r2SCAN with a full core hole gives the O atom (of those within 4 Å) whose 1s level changes most at an O vacancy (charge +2) in In-Ga-Zn oxide (amorphous, 2:1:1 metal atomic ratio) (remark: such values missed their lab check; a learned potential made the glass; some sites aren't minima in HSE06; some sites include a lasting rearrangement of the glass) an O K-edge XAS onset energy averaged over 16 sites (at a cross section of 0.25 Mb, broadened by 1 eV, aligned to the experimental ZnO peak) of 531.61 eV, a lowest O K-edge XAS onset energy among 16 sites (at a cross section of 0.25 Mb, broadened by 1 eV, aligned to the experimental ZnO peak) of 530.33 eV, a max E_onset of the O K edge (16 sites, σ_abs = 0.25 Mb, broadening 1 eV, aligned to exp. ZnO peak) of 532.82 eV, a 1σ scatter of the O K-edge XAS onset over 16 sites of 0.54 eV, an E_centroid (O K-edge XAS, 528–548 eV, 1 eV broadening, calibrated to expt. ZnO peak, avg. of 16 sites) of 538.52 eV and a lowest O K-edge XAS centroid among 16 sites (528–548 eV window, 1 eV broadening, aligned to the experimental peak of ZnO) of 537.96 eV.

LAK with a full core hole on r2SCAN geometries gives an O atom (of a hydroxyl; neighbours In at 2.15 Å (which has 6 O), In at 2.16 Å (5 O), In at 2.64 Å (6 O); H at 0.970 Å; 0.97 Å from the defect) at interstitial H (charge +1; as a hydroxyl; nearest metals In at 2.5 Å, In at 2.6 Å, In at 2.9 Å, In at 3.2 Å and Zn at 3.2 Å) in In-Zn-O in the amorphous phase (In:Zn at. ratio 1:1) (1 eV broadening, energy scale calibrated to ZnO's measured peak) (remark: such values missed their lab check; a learned potential made the glass; includes a lasting rearrangement of the glass) a rising-edge energy at 0.25 Mb in the O K-edge absorption spectrum of 533.45 eV, an O K-edge XAS centroid (528–548 eV) of 539.01 eV, an energy of the 1st of 2 peaks in the oxygen K-edge X-ray absorption spectrum of 535.6 eV and a position of the 2nd of 2 oxygen K-edge absorption peaks of 541.8 eV.

LAK with a full core hole on r2SCAN geometries gives an O atom (neighbours In at 2.10 Å (which has 5 O), In at 2.12 Å (5 O), In at 2.30 Å (6 O), In at 2.30 Å (6 O)) in amorphous-phase In₂O₃ (defect-free, quenched sample 4, 1 eV broadening, energy scale calibrated to ZnO's measured peak) (remark: such values missed their lab check; a learned potential made the glass) a rising-edge energy at 0.25 Mb in the O K-edge absorption spectrum of 531.51 eV, an O K-edge XAS centroid (528–548 eV) of 538.20 eV, an energy of the 1st of 3 peaks in the oxygen K-edge X-ray absorption spectrum of 533.4 eV, a position of the 2nd of 3 oxygen K-edge absorption peaks of 537.8 eV and an energy of the 3rd of 3 absorption maxima at the oxygen K edge of 543.8 eV.

r2SCAN with half a core hole gives an O atom (neighbours In at 2.04 Å (which has 6 O), In at 2.06 Å (5 O), In at 2.07 Å (3 O); 3.63 Å from the defect) at an O vacancy (charge 0; the missing O was bonded to 4 In; nearest metals In at 1.8 Å, In at 2.2 Å, In at 2.3 Å, In at 2.4 Å and Ga at 3.6 Å) in In-Ga-O in the amorphous phase (In:Ga at. ratio 3:1) (1 eV broadening, energy scale calibrated to ZnO's measured peak) (remark: such values missed their lab check; a learned potential made the glass) a rising-edge energy at 0.25 Mb in the O K-edge absorption spectrum of 531.01 eV, an O K-edge XAS centroid (528–548 eV) of 538.52 eV, an energy of the 1st of 4 peaks in the oxygen K-edge X-ray absorption spectrum of 532.9 eV, a position of the 2nd of 4 oxygen K-edge absorption peaks of 534.6 eV, an energy of the 3rd of 4 absorption maxima at the oxygen K edge of 538.1 eV and a position of the 4th of 4 absorption peaks at the O K edge of 542.9 eV.

r2SCAN with half a core hole gives an O atom (neighbours Ga at 1.86 Å (which has 4 O), Zn at 1.97 Å (4 O), In at 2.04 Å (5 O); 3.13 Å from the defect) at an O vacancy (charge 0; the missing O was bonded to 1 In and 2 Ga; nearest metals Ga at 1.5 Å, Ga at 1.6 Å, In at 2.3 Å, Zn at 3.1 Å and Ga at 3.4 Å) in In-Ga-Zn oxide (amorphous, 1:1:2 metal atomic ratio) (1 eV broadening, energy scale calibrated to ZnO's measured peak) (remark: such values missed their lab check; a learned potential made the glass) a rising-edge energy at 0.25 Mb in the O K-edge absorption spectrum of 531.34 eV, an O K-edge XAS centroid (528–548 eV) of 538.72 eV, an energy of the 1st of 2 peaks in the oxygen K-edge X-ray absorption spectrum of 536.1 eV and a position of the 2nd of 2 oxygen K-edge absorption peaks of 542.1 eV.

LAK with a full core hole on r2SCAN geometries gives an O atom (neighbours Ga at 1.85 Å (which has 4 O), Zn at 1.91 Å (4 O), Zn at 1.97 Å (4 O)) in a-InGaZnO₄ model prepared by cooling at 270 K/ps (defect-free, quenched sample 1, 1 eV broadening, energy scale calibrated to ZnO's measured peak) (remark: such values missed their lab check; a learned potential made the glass) a rising-edge energy at 0.25 Mb in the O K-edge absorption spectrum of 531.53 eV, an O K-edge XAS centroid (528–548 eV) of 538.30 eV, an energy of the 1st of 2 peaks in the oxygen K-edge X-ray absorption spectrum of 535.4 eV and a position of the 2nd of 2 oxygen K-edge absorption peaks of 540.7 eV.

r2SCAN with a full core hole predicts that an O atom (neighbours In at 2.02 Å (which has 4 O), In at 2.06 Å (5 O), In at 2.23 Å (6 O)) in In-Ga-Zn oxide (amorphous, 4:1:1 metal atomic ratio) (defect-free, quenched sample 1, 1 eV broadening, energy scale calibrated to ZnO's measured peak) (remark: such values missed their lab check; a learned potential made the glass) has a rising-edge energy at 0.25 Mb in the O K-edge absorption spectrum of 530.93 eV, an O K-edge XAS centroid (528–548 eV) of 538.07 eV, an energy of the 1st of 4 peaks in the oxygen K-edge X-ray absorption spectrum of 533.1 eV, a position of the 2nd of 4 oxygen K-edge absorption peaks of 534.5 eV, an energy of the 3rd of 4 absorption maxima at the oxygen K edge of 536.6 eV and a position of the 4th of 4 absorption peaks at the O K edge of 543.6 eV.

LAK with a full core hole on r2SCAN geometries predicts that an O atom (neighbours Zn at 1.86 Å (which has 4 O), Zn at 1.89 Å (4 O), In at 2.08 Å (5 O)) in In-Ga-Zn oxide (amorphous, 1:1:4 metal atomic ratio) (defect-free, quenched sample 4, 1 eV broadening, energy scale calibrated to ZnO's measured peak) (remark: such values missed their lab check; a learned potential made the glass) has a rising-edge energy at 0.25 Mb in the O K-edge absorption spectrum of 531.46 eV, an O K-edge XAS centroid (528–548 eV) of 538.36 eV, an energy of the 1st of 3 peaks in the oxygen K-edge X-ray absorption spectrum of 534.7 eV, a position of the 2nd of 3 oxygen K-edge absorption peaks of 536.7 eV and an energy of the 3rd of 3 absorption maxima at the oxygen K edge of 546.7 eV.

r2SCAN with half a core hole gives an O atom (neighbours Zn at 1.99 Å (which has 4 O), In at 2.07 Å (5 O), In at 2.09 Å (5 O)) in In-Ga-Zn oxide (amorphous, 3:1:1 metal atomic ratio) (defect-free, quenched sample 2, 1 eV broadening, energy scale calibrated to ZnO's measured peak) (remark: such values missed their lab check; a learned potential made the glass) a rising-edge energy at 0.25 Mb in the O K-edge absorption spectrum of 530.66 eV, an O K-edge XAS centroid (528–548 eV) of 538.64 eV, an energy of the 1st of 3 peaks in the oxygen K-edge X-ray absorption spectrum of 533.5 eV, a position of the 2nd of 3 oxygen K-edge absorption peaks of 539.0 eV and an energy of the 3rd of 3 absorption maxima at the oxygen K edge of 543.4 eV.

r2SCAN with a full core hole gives an O atom (neighbours Ga at 1.93 Å (which has 4 O), Ga at 1.96 Å (3 O), Ga at 2.01 Å (4 O), In at 2.41 Å (5 O); 2.36 Å from the defect) at an O vacancy (charge 0; the missing O was bonded to 3 Ga; nearest metals Ga at 1.4 Å, Ga at 1.7 Å, Ga at 2.1 Å, Ga at 3.5 Å and Ga at 3.5 Å) in amorphous In-Ga-Zn oxide (In:Ga:Zn = 1:3:2) (1 eV broadening, energy scale calibrated to ZnO's measured peak) (remark: such values missed their lab check; a learned potential made the glass) a rising-edge energy at 0.25 Mb in the O K-edge absorption spectrum of 532.60 eV, an O K-edge XAS centroid (528–548 eV) of 538.46 eV, an energy of the 1st of 3 peaks in the oxygen K-edge X-ray absorption spectrum of 533.8 eV, a position of the 2nd of 3 oxygen K-edge absorption peaks of 536.4 eV and an energy of the 3rd of 3 absorption maxima at the oxygen K edge of 538.4 eV.

r2SCAN with half a core hole gives an O atom (neighbours Zn at 1.94 Å (which has 4 O), Zn at 2.02 Å (5 O), Zn at 2.03 Å (4 O), Zn at 2.07 Å (4 O)) in amorphous In-Zn oxide (In:Zn = 1:3) (defect-free, quenched sample 2, 1 eV broadening, energy scale calibrated to ZnO's measured peak) (remark: such values missed their lab check; a learned potential made the glass) a rising-edge energy at 0.25 Mb in the O K-edge absorption spectrum of 531.94 eV, an O K-edge XAS centroid (528–548 eV) of 538.70 eV, an energy of the 1st of 3 peaks in the oxygen K-edge X-ray absorption spectrum of 534.6 eV, a position of the 2nd of 3 oxygen K-edge absorption peaks of 537.5 eV and an energy of the 3rd of 3 absorption maxima at the oxygen K edge of 546.5 eV.

LAK with a full core hole on r2SCAN geometries predicts that an O atom (neighbours Zn at 1.94 Å (which has 4 O), In at 2.19 Å (6 O), In at 2.22 Å (6 O), In at 2.22 Å (6 O)) in In-Ga-Zn oxide (amorphous, 5:1:3 metal atomic ratio) (defect-free, quenched sample 3, 1 eV broadening, energy scale calibrated to ZnO's measured peak) (remark: such values missed their lab check; a learned potential made the glass) has a rising-edge energy at 0.25 Mb in the O K-edge absorption spectrum of 531.54 eV, an O K-edge XAS centroid (528–548 eV) of 538.47 eV, an energy of the 1st of 3 peaks in the oxygen K-edge X-ray absorption spectrum of 533.3 eV, a position of the 2nd of 3 oxygen K-edge absorption peaks of 535.7 eV and an energy of the 3rd of 3 absorption maxima at the oxygen K edge of 539.0 eV.